Simulation summary

crystal, symmetry, method, lowest optical phonon at the zone centre (negative if imaginary) [cm⁻¹]
Sc3Ir2Hg3, P-62m, HSE06, 55.61